First-principles data

Compound & System & Theory & Remark & Average a-axis dynamical effective charge of bismuth [e] & Site-averaged b-axis Born effective charge of bismuth [e] & Mean Born effective charge Z*cc of Bi [e] & Average a-axis dynamical effective charge of calcium [e] & Site-averaged b-axis Born effective charge of calcium [e] & Mean Born effective charge Z*cc of Ca [e] \\
\hline
perovskite CaTiO₃ with 2 Bi substituting for Ca and 1 Ca vacancy per 8 formula units & lowest-energy ordering sampled, stress-free Pm structure, pseudocubic axes labeled so that a ≤ b ≤ c & PBEsol on r²SCAN+rVV10 geometries & not checked against measurements & 4.52 & 4.43 & 5.38 & 2.53 & 2.55 & 2.52 \\